Simulation summary

formula; space group; system; theory; remark; result
hydroxyl-covered monoclinic HfO2(-111) with OH densities of 2.3 nm⁻² (terminal) and 2.3 nm⁻² (bridging); -; "N atom (in C12H30N4W; bonded to 2 C and W, and to Hf of the surface; N-C 1.47 to 1.48 Å, N-W 2.17 Å, N-surface Hf 2.47 Å) of reacted W(NtBu)2(NMe2)2 (turned into C12H31N4OW (with OH from the slab, on Hf and O)), coverage 0.57 × 10¹⁴ cm⁻²"; PBEsol ΔSCF on r2SCAN+rVV10 geometries; "not checked against measurements; other products may be lower"; N 1s chemical shift referenced to N bonded to 2 C and W in gaseous bis(tert-butylimido)bis(dimethylamido)tungsten -0.35 eV
Al(N(CH3)2)Cl(ad) dissociation to AlCl(ad) + N(CH3)2(ad) over Ni2Al3(10-11) with Al termination; -; -; harmonic transition-state theory on rev-vdW-DF2; this method missed its lab check on barriers; "lg(k_fwd/s⁻¹) at 200 °C 4.8; lg(k_fwd/s⁻¹) at 300 °C 6.2; lg(k_fwd/s⁻¹) at 400 °C 7.3; base-10 logarithm of the per-site reverse rate constant in s⁻¹ at 300 °C and unit coverages 4.3"
arsenic vacancy with 2 added hydrogen atoms near the interface of Al2O3 on As-terminated In0.5Ga0.5As(001); -; depth 1.1 Å in the In0.5Ga0.5As, upper As-terminated (001) face against Al2O3, interface 1; HISS; "one site in one model; one charge is only metastable; the passivant doesn't stay bonded at the defect; its depth differs with its charge; the same calculation in HSE06 missed its lab check"; "thermodynamic charge transition level ε(+5/+3) referenced to the In0.5Ga0.5As valence band maximum -0.28 eV; thermodynamic charge transition level ε(+4/+3) referenced to the In0.5Ga0.5As valence band maximum -0.86 eV; thermodynamic charge transition level ε(+3/+1) referenced to the In0.5Ga0.5As valence band maximum -0.37 eV; thermodynamic charge transition level ε(+2/+1) referenced to the In0.5Ga0.5As valence band maximum -1.28 eV"
amorphous InGaZnO_x (In/Ga/Zn molar ratio 1/2/1); -; "O atom (of a hydroxyl; neighbours Ga at 1.88 Å (which has 4 O), Ga at 2.04 Å (3 O); H at 0.972 Å; 0.97 Å from the defect) at interstitial H (charge -1; as a hydroxyl; nearest metals Ga at 2.4 Å, Ga at 2.5 Å, In at 3.1 Å, Ga at 3.3 Å and Ga at 3.3 Å)"; LAK on r2SCAN geometries; "such values missed their lab check; a learned potential made the glass; metals trap two of the electrons, and in HSE06 such forms are almost never as stable as charge +1; includes a lasting rearrangement of the glass"; "nuclear quadrupole coupling constant C_Q of ¹⁷O -6.35 MHz; asymmetry parameter η of the electric field gradient tensor 0.73"
amorphous InGaZnO_x (In/Ga/Zn molar ratio 1/4/1); -; O atom (bonded to 3 Ga at 1.82 to 1.92 Å), quenched structure 4, no defects; DFT-r2SCAN; "such values missed their lab check; a learned potential made the glass"; "nuclear quadrupole coupling constant C_Q of ¹⁷O 5.34 MHz; asymmetry parameter η of the electric field gradient tensor 0.46"
alpha-quartz silica; No. 154; Cu_i–S_O center, charge 0, spin 1/2, about C1 symmetry, nucleus: O with 2 Si at 1.61 to 1.63 Å, 3.4 Å from the atom with the most spin; DFT-HSE06; this charge is never the stable one; "isotropic part of the ¹⁷O hyperfine tensor -11.2 MHz; anisotropic part b of the ¹⁷O hyperfine interaction (A∥ = a_iso + 2b) -2.78 MHz; e²qQ/h for ¹⁷O -5.31 MHz; η_Q 0.32; N↑ − N↓ in the atom's Voronoi cell 0.017 electrons; l = 0 projected spin population in the atom's PAW sphere 0.001 electrons"
an In vacancy near the interface of pseudomorphic In0.5Ga0.5As on InP(001); -; 3.7 Å into the InP from interface 1, at a site bonded to 4 P, Fermi level at the VBM of In0.5Ga0.5As, against tetragonal In; DFT-r2SCAN; "one site in one model; not checked against measurements"; "formation energy for a defect charge of -2 4.40 eV; formation energy for a defect charge of -3 4.70 eV"
α-alumina; No. 167; Fe_i, total magnetization (μB): 2 for q = +4, 1 for q = +3; HISS; "an unsure charge correction; such values missed their lab check"; "E(q = +4, R_eq of q = +3) − E(q = +4, R_eq of q = +4) 1.05 eV; Huang–Rhys factor in charge state +4, starting from the geometry of charge state +3 13; 1D effective phonon energy ħΩ, charge +4, +4/+3 CCD 74 meV; E(q = +3, R_eq of q = +4) − E(q = +3, R_eq of q = +3) 1.09 eV; Huang–Rhys factor in charge state +3, starting from the geometry of charge state +4 13; 1D effective phonon energy ħΩ, charge +3, +4/+3 CCD 76 meV"
Si(100)-(2×1), with one H on each dimer atom; -; "band of the C-C stretch of CH3 bonded to C (the 3rd highest in wavenumber of 3 such; 2 modes per cell) at the reacting site after the step Si-H* + Mo(NtBu)2(NMe2)2 → Si-Mo(NtBu)2(NMe2)* + HNMe2, 1.2 nm² cell"; DFT-PBEsol; the product may have lower forms; intensity-weighted ⟨ν̃_harm⟩ 805 cm⁻¹
clean TiN(100); -; "N atom (in C12H29N3Ta; bonded to C and Ta, and to Ti of the surface) of the adsorbed product of the step Ta(NtBu)(NEt2)3 → Ta(NtBu)(NEt2)2* + NEt2*, coverage 0.86 × 10¹⁴ cm⁻²"; r2SCAN on r2SCAN+rVV10 geometries; "the product may have lower forms; the hole is probably overscreened in this small cell"; "Bader charge on core-ionised N, counting the hole's positive charge -1.22 e; Bader electron gain ΔN of the adsorbate in response to core ionization (overestimates the transferred charge) 0.79"
a Ge vacancy near the interface of SiO2 on Ge(001); -; 3.4 Å into the Ge from interface 1, at a site bonded to 4 Ge; TASK; "one site in one model; shallow levels aren't counted"; "q(E_F = E_VBM), Ge -1 e; thermodynamically stable charge state for E_F at the Ge CBM -2 e"
H2O* + Cl* → HCl* + OH* on Ru(0001) (5.9 Cl/nm² precoverage); -; A = 1.02 nm²; rev-vdW-DF2; -; "oxygen-hydrogen distance in the activated complex (bond being broken) 1.34 Å; H-Cl separation at the saddle point for the nascent bond 1.45 Å; abs(ν_imag) at the TS, rigid slab 134 cm⁻¹; net Bader charge of the adsorbate at the transition state -0.56 e; ZPE correction to E_a,fwd -0.17 eV"
Al3Ru2; No. 139; iridium impurity atoms dissolved, chemical potentials bounded by the elemental phases or spontaneous vacancy formation, competing compounds not considered; optB86b-vdW on r2SCAN geometries; the same calculation in r2SCAN missed its lab check; "equilibrium E_a for Ru-vacancy-assisted diffusion from the ground-state site, Ru-rich 5.65 eV; equilibrium activation energy for diffusion by the Ru vacancy mechanism, relative to its most stable site (Al-rich limit) 3.98 eV"
Al3GaP4; No. 215; Rh_Ga, atomically ordered alloy; r2SCAN with HSE06 band edges; -; minimum stable charge state -1 e
oxygen interstitial defect in a-Ga-Zn-O, Ga/Zn = 2/1; -; mean over 3 sites with 2 Ga + 2 Zn around the defect's anion; DFT-HSE06; "a learned potential made the glass; not checked against measurements; a lower hop is often missed"; lowest single-hop barrier (charge -2, the spare oxide ion moves on) 1.10 eV
amorphous InGaZnO4 with 6.9×10¹⁴ OH/cm²; -; "reaction O-WCl4* + H2O → O-WCl3(OH)* + HCl (co-reactant's ligand exchange; following O-H* + WCl5 → O-WCl4* + HCl; the grafted W is bonded to one O and one OH of the surface), surface supercell of 1.16 nm²"; transition-state theory on r2SCAN+rVV10; "this method missed its lab check on barriers; a higher saddle may lie on the way; a lower path may exist; one patch of a glass that a learned potential made; the barrier may be largely the molecule's release from another site; the products lie above the transition state; the reference surface relaxed to a lower form; the starting fragment isn't quite the equation's"; "decadic logarithm of the rate per available site in 1/s, from the gas phase over the barrier, at 1 Torr and 200 °C -1.4; decadic logarithm of the rate per available site in 1/s, from the gas phase over the barrier, at 1 Torr and 300 °C -0.9; decadic logarithm of the rate per available site in 1/s, from the gas phase over the barrier, at 1 Torr and 400 °C -0.6; log10 of the rate coefficient in s⁻¹ for crossing the barrier out of the adsorbed state at 100 °C -4.2; log10 of the rate coefficient in s⁻¹ for crossing the barrier out of the adsorbed state at 200 °C -0.6; log10 of the rate coefficient in s⁻¹ for crossing the barrier out of the adsorbed state at 300 °C 1.7"
aqueous cleavage of the Si-As bond of SiF3-AsH2 (a cluster model of arsenic-doped silicon) by HF; -; plus 3 explicit H2O, etchant conc. 1 M, proceeding associatively; r2SCAN-D4/SMD//B3LYP-D4; this method missed its lab check; "ΔG of the reactant complex vs. separated reactants (25 °C) 35.8 kJ/mol; G_rel of the 1st intermediate (adduct, T = 25 °C, referenced to separated reactants) 5.2 kJ/mol; ΔG of TS2 vs. separated reactants (Si–O formation, 25 °C) 40.5 kJ/mol; free energy of intermediate 2 (an adduct) with respect to the isolated reactants at 25 °C 34.6 kJ/mol; ΔG(isolated reactants → TS3) at 25 °C with Si-As bond breaking and H transfer in TS3 32.4 kJ/mol"
amorphous In-Zn mixed oxide with a molar In-to-Zn ratio of 1:5; -; "Zn atom (bonded to 4 O; 3.38 Å from the defect) at interstitial H (charge -1; as a hydroxyl; nearest metals Zn at 2.0 Å, Zn at 2.3 Å, Zn at 2.5 Å, Zn at 2.5 Å and Zn at 2.8 Å)"; DFT-r2SCAN; "such values missed their lab check; a learned potential made the glass; it may ionize in a larger cell; metals trap two of the electrons, and in HSE06 such forms are almost never as stable as charge +1"; "zinc-67 quadrupolar coupling C_Q 24.3 MHz; asymmetry parameter η of the electric field gradient tensor 0.51"
Co replacing Si at the (114)[1-10] STGB in C11b MoSi2; -; A = 0.81 nm² per solute; DFT-r2SCAN; "not checked against measurements; the host has moments that may be an artifact; the fracture surfaces are metastable"; "Δ(2γ_int) per solute atom in the Rice-Wang model, solute in the as-cleaved position (negative = embrittling) 1.83 eV; segregation-induced change in ideal work of fracture per unit area, solute staying at its as-cleaved site 0.36 J/m^2; energy to transfer the solute from a substitutional site in bulk MoSi2 to the free-surface site where cleavage leaves it -0.86 eV"
HfSiO4; I41/amd; Y on Hf's site next to interstitial H, charge 0, atom: Si with 4 O at 1.60 to 1.69 Å, 2.2 Å from the defect; HSE06 ΔSCF on r2SCAN geometries; "such values missed their lab check; the frozen core may make Si's shifts 10 to 20% too large"; Si 2p core-level binding energy shift from the defect-free crystal 0.58 eV
amorphous Ga-Zn mixed oxide with a molar Ga-to-Zn ratio of 1:2; -; "O atom (neighbours Zn at 1.90 Å (which has 4 O), Zn at 1.96 Å (4 O), Zn at 2.03 Å (3 O), Zn at 2.20 Å (4 O); 2.67 Å from the defect) at an O vacancy with one H 2.8 Å away (charge -1; as H on metal; the missing O was bonded to 3 Ga; the metals nearest to the vacant site are Ga at 1.5 Å, Ga at 1.6 Å, Ga at 2.5 Å, Zn at 3.3 Å and Zn at 3.7 Å)"; HSE06 on r2SCAN geometries; "such values missed their lab check; a learned potential made the glass; metals trap two of the electrons, and in HSE06 such forms are almost never as stable as charge +1; the sign means little, as η is near 1"; "nuclear quadrupole coupling constant C_Q of ¹⁷O 2.04 MHz; asymmetry parameter η of the electric field gradient tensor 0.94"
o-Hf0.5Zr0.5O2(100) on a-SiO2; -; "added Al atom (bonded to 5 O at 1.77 to 2.02 Å; 1.5 Å into the orthorhombic Hf0.5Zr0.5O2 from the interface) at an O vacancy with 2 Al in place of Hf and Zr beside it (charge +2; 1.2 Å into the orthorhombic Hf0.5Zr0.5O2 from the interface) in a stack"; r2SCAN ΔSCF on HSE06 geometries; "atoms' shifts narrowly missed their lab check; one small model of the interface; the alloy is an ordered stand-in"; core-level Al 2p binding energy (from the valence band maximum of orthorhombic Hf0.5Zr0.5O2, calibrated to one measured line) 72.99 eV
monoclinic zirconia; No. 14; Be_Zr, total magnetization (μB): 1 for q = -1, 0 for q = -2; HISS; "it has rearranged away from the named sites; one charge is never the lowest (negative U); the host also self-traps holes; from an extrapolated curve; such barriers missed their lab check, and real ones can be far lower"; E_b,p (classical, CC diagram, q = -2 before capture) 0.00 eV
CH3CH2CCH adsorbed on Co/Si-terminated CoSi2(110); -; -; r2SCAN+rVV10//rev-vdW-DF2; the same calculation in rev-vdW-DF2 missed its lab check; "ΔE_ads (negative for stable adsorption) -2.98 eV; reaction energy of formation from gaseous CH4 and gaseous H2 3.06 eV"
ruthenium monosilicide; No. 221; cobalt impurity atoms dissolved, chemical potentials bounded by the elemental phases or spontaneous vacancy formation, competing compounds not considered; DFT-r2SCAN; "not checked against measurements; a structure wasn't relaxed in its final electronic state"; "equilibrium activation energy for diffusion by the interstitial mechanism, relative to its most stable site (Ru-rich limit) 6.05 eV; equilibrium activation energy for diffusion by the interstitial mechanism, relative to its most stable site (Si-rich limit) 6.32 eV"
a (110) superlattice of rock-salt MgO and ZnO; -; 2 and 2 cation planes in turn, stress-free, space group Pmmn, pseudocubic axes a ≤ b; DFT-PBEsol; the same calculation in r2SCAN+rVV10 missed its lab check; "soft-mode frequency (E ∥ a) 156 cm⁻¹; soft-mode frequency along the b axis 156 cm⁻¹; soft-mode frequency ω_s in the c direction 206 cm⁻¹; relative contribution of the soft mode to the lattice dielectric constant along a 0.25; soft-mode fraction of the ionic dielectric constant along b 0.25; Δε_soft/ε_ion along c 0.24"
4H-SiC(000-1) fully terminated with H, one per surface C atom; -; etch step (*Si)3CH + O(g) → (*Si)3C• + OH(g) (O• taking H), cell area 0.98 nm²; RPBE//r2SCAN+rVV10; "not checked against measurements; on the hexagonally stacked one of this polytype's two terraces; the gas has taken charge in one state, which semilocal DFT tends to put too low"; E_ads before reaction (negative = bound) -0.37 eV
amorphous In-Ga mixed oxide with a molar In-to-Ga ratio of 2:1; -; "Ga atom (bonded to 4 O; to 5 O without the defect; 2.92 Å from the defect) at interstitial H (charge +1; as a hydroxyl; nearest metals In at 2.5 Å, In at 2.6 Å, In at 2.8 Å, Ga at 2.9 Å and In at 3.0 Å)"; DFT-r2SCAN; "such values missed their lab check; a learned potential made the glass; includes a lasting rearrangement of the glass"; "⁷¹Ga quadrupolar coupling constant C_Q -17.5 MHz; asymmetry parameter η of the electric field gradient tensor 0.57"
individual Ga atom on a free-standing 1H-MoTe2 monolayer in which O occupies one Te site of the upper Te plane; -; -; RPBE on r2SCAN+rVV10 geometries; not checked against measurements; "penetration barrier from above, relative to the landing site 2.51 eV; bottom-to-top penetration barrier (E_b) from the as-landed adsorbed state 2.15 eV"
decomposition of adsorbed SiCl(CH3)3 to adsorbed SiCl(CH3)2 and adsorbed CH3 on the W(110) surface; -; -; r2SCAN+rVV10//rev-vdW-DF2; not checked against measurements; ΔE_r (each adsorbed species calculated separately) -1.56 eV
2H-stacked WSe2 (P63/mmc) in which antimony substitutes for 2.08% of the selenium atoms (impurity density 6.7×10²⁰ cm⁻³); -; neutral dopants periodically arranged in the layered bulk, cell fixed to the undoped r2SCAN+rVV10 one, spin-orbit interaction omitted; TASK on r2SCAN+rVV10 geometries; the same calculation in HSE06 missed its lab check; computed doping-induced change in the separation of the host-like conduction and valence band edges -0.052 eV
amorphous InGaZnO_x (In/Ga/Zn molar ratio 3/1/1); -; "H that isn't a hydroxyl's at an O vacancy holding one H (charge 0; with one electron trapped on metals)"; HSE06 on r2SCAN geometries; "not checked against measurements; a learned potential made the glass; such forms are almost never the stable ones; most sites may ionize in a larger cell; some sites aren't minima in HSE06; some sites have a separate and much higher structure than the next lower charge's"; "site-averaged isotropic hyperfine constant of ¹H (12 sites) 80 MHz; ¹H hyperfine Fermi contact term (minimum over 12 sites) 20 MHz; maximum isotropic ¹H hyperfine coupling constant over 12 sites 239 MHz; standard deviation (1σ) of the ¹H isotropic hyperfine coupling constant over 12 sites 57 MHz; isotropic ¹H hyperfine constant averaged over the 4 sites coordinated by 2 In 72 MHz; ¹H isotropic hyperfine interaction, mean for the 5 sites bonded to both 1 In and 1 Zn 101 MHz"